Calculations on the (11-23) facet of Cr1 O3 Sc1 [R3c, No. 161] with r²SCAN (remark: may be polar) yield a surface energy of 1.88 J m-2.
Calculations on the (111) facet of O1 Sb1 Sc3 [Pm-3m, No. 221] with r2SCAN+rVV10 yield a surface energy of 1.01 J m-2.
Calculations on the (11-1) facet of As1 P1 Si1 Zn1 [Cc, No. 9] with r²SCAN yield a surface energy of 0.96 J m-2.
With r2SCAN+rVV10, we obtain for the (331) surface of Mg4Se3S [P-43m] a surface energy of 0.82 J m-2.
With r²SCAN, we obtain for the (110) facet of Be2 Mg1 Se3 [Cmc21, No. 36] a surface energy of 0.45 J m-2.
Calculations on the (100) facet of O12 Sn5 Sr3 [Ia-3d, No. 230] with r²SCAN yield a surface energy of 0.47 J m-2.
With r²SCAN, we obtain for the (112) facet of Cu2 Ni5 V1 [I4/mmm, No. 139] (without spin polarization) a surface energy of 2.49 J m-2.
Calculations on the (111) facet of pyrochlore Cd2Nb2O7 with r²SCAN (remark: may be polar) yield a surface energy of 1.75 J m-2.
With r2SCAN+rVV10, we obtain for the (105) facet of Ag1 In1 Se3 Zn1 [I-42d, No. 122] a surface energy of 0.50 J m-2.
With r2SCAN+rVV10, we obtain for the (210) facet of As2 Ca1 Rh1 [Pnma, No. 62] a surface energy of 1.00 J m-2.
With r²SCAN, we obtain for the (112) facet of Ir5 Mg1 Sc6 [Immm, No. 71] a surface energy of 1.67 J m-2.
Calculations on the (101) facet of Al2 Au5 Cd1 [Immm, No. 71] with r²SCAN yield a surface energy of 0.76 J m-2.